[DFT-r2SCAN] SrY2Ta2O9 (I4/mmm), at 4 GPa: mean atomic volume = 13.1 A^3/atom
[DFT-PBEsol] Si3P4 (P31c): formation energy = -0.02 eV/atom
[SevenNet-0 (machine-learned potential)] Pb3VMnO8 (R3m): lowest Γ-point phonon frequency excluding acoustic modes (imaginary reported as negative) = -123.3 1/cm
[DFT-PBEsol] orthorhombic SnSi3O8 (Pmm2): electron effective mass = 0.33 m_e
[DFT-r2SCAN] rhombohedral ScGaZnO4 (R3m): calculated energy gap = 2.94 eV
[MACE-MPA-0 (machine-learned potential)] BaHfO2 (R3m): formation energy = -2.45 eV/atom
[optB88-vdW] orthorhombic SnGeSi2O8 (Imm2), ε_[010] = +0.5%, uniaxial: mean atomic volume = 9.7 A^3/atom
[EAM (force field)] Mg2Pd (P6222) (remark: doubtful: it relaxed to a cell whose proportions differ from the given one's by over 8%): lowest Γ-point phonon frequency excluding acoustic modes (imaginary reported as negative) = 17.06 1/cm
[DFT-PBE] Ba2HfZrO6 (P4/mmm), +4.5% uniaxial strain along [100]: mean atomic volume = 15.4 A^3/atom
[DFT-PBE] Mg2Zn3O5 (Imm2), -1.5% uniaxial strain along [100] (remark: doubtful): hole effective mass m_h* harmonically averaged over directions = 0.767 m_e
[DFT-PBEsol] monoclinic Ge2Sb2Te5 (Cm), (100)-plane biaxial strain: +1.2%: E(ε) − E(0) = 2.499 meV per atom, average of the two in-plane principal stresses (tension taken as positive) = 1.179 GPa
[PET-OMat-S (machine-learned potential)] tetragonal Zr3BC2 (I4/mmm), at p = 16 GPa: mean atomic volume = 12.6 A^3/atom